Computed values

orthorhombic ZrSiSe₄ (space group Cmc2₁) by r2SCAN+rVV10 -> volumetric mass density 5.04 g/cm^3, formation energy ΔEcp relative to the most competing phases 119 meV/atom, cohesion energy 4.52 eV/atom
orthorhombic La₅Mn₃N₈ (space group Cmcm) by DFT-r2SCAN -> volumetric mass density 6.66 g/cm^3, formation energy ΔEcp relative to the most competing phases 7 meV/atom, cohesion energy 5.46 eV/atom
tetragonal Sr₂Be₃Al₂B₂O₁₁ (space group I4̄m2), ISPIN = 1 by DFT-r2SCAN -> volumetric mass density 4.07 g/cm^3, cohesion energy 6.20 eV/atom
tetragonal VCu₂Bi (space group I4/mmm) by r2SCAN+rVV10 -> volumetric mass density 9.63 g/cm^3, formation energy ΔEcp relative to the most competing phases 407 meV/atom, cohesion energy 3.55 eV/atom, N(EF) 0.37 per eV per atom
hexagonal LaY₂P₃ (space group P6₃/mcm) by r2SCAN+rVV10 -> volumetric mass density 4.52 g/cm^3, formation energy ΔEcp relative to the most competing phases 225 meV/atom, cohesion energy 5.56 eV/atom, N(EF) 0.04 per eV per atom
tetragonal MgZrV₂Ge₂ (space group I4mm) by DFT-PBEsol -> volumetric mass density 6.10 g/cm^3, formation energy ΔEcp relative to the most competing phases 160 meV/atom, N(EF) 0.83 per eV per atom
monoclinic CaMnO(SeO₃) (space group C2) by r2SCAN+U -> volumetric mass density 3.81 g/cm^3, formation energy ΔEcp relative to the most competing phases 102 meV/atom
LiZr8CoPd8Pb8 (space group F-43m) by DFT-r2SCAN -> volumetric mass density 10.06 g/cm^3, cohesion energy 4.66 eV/atom, N(EF) 0.233 per eV per atom
monoclinic AgCrF₇ (space group P2₁/c) by r2SCAN+U+rVV10 -> volumetric mass density 4.02 g/cm^3, formation energy ΔEcp relative to the most competing phases 20 meV/atom
trigonal Sr₃O₂ (space group P3̄m1) by DFT-r2SCAN -> volumetric mass density 4.25 g/cm^3, formation energy ΔEcp relative to the most competing phases 135 meV/atom, cohesion energy 4.46 eV/atom, N(EF) 0.43 per eV per atom
PbHfF6 (space group Cmme) by DFT-r2SCAN -> volumetric mass density 7.42 g/cm^3, formation energy ΔEcp relative to the most competing phases -14 meV/atom, cohesion energy 5.35 eV/atom
rhombohedral InMoF₆ (space group R3̄) by DFT-r2SCAN -> volumetric mass density 4.69 g/cm^3, formation energy ΔEcp relative to the most competing phases 8 meV/atom, cohesion energy 4.33 eV/atom
hexagonal Pr₅NiPb₃ (space group P6₃/mcm) by DFT-r2SCAN -> volumetric mass density 8.33 g/cm^3, formation energy ΔEcp relative to the most competing phases 39 meV/atom, N(EF) 0.79 per eV per atom
monoclinic Ni₂Pt₃ (space group C2/m) by DFT-r2SCAN -> volumetric mass density 17.11 g/cm^3, formation energy ΔEcp relative to the most competing phases 40 meV/atom, cohesion energy 5.36 eV/atom, N(EF) 0.89 per eV per atom
tetragonal Sc₄As₂S₃ (space group I4/mmm) by r2SCAN+rVV10 -> volumetric mass density 3.76 g/cm^3, formation energy ΔEcp relative to the most competing phases 136 meV/atom, cohesion energy 5.39 eV/atom, N(EF) 0.04 per eV per atom
monoclinic Nb₃Ge₅ (space group P2₁/c) by DFT-r2SCAN -> volumetric mass density 8.08 g/cm^3, formation energy ΔEcp relative to the most competing phases 50 meV/atom, cohesion energy 5.15 eV/atom, N(EF) 0.34 per eV per atom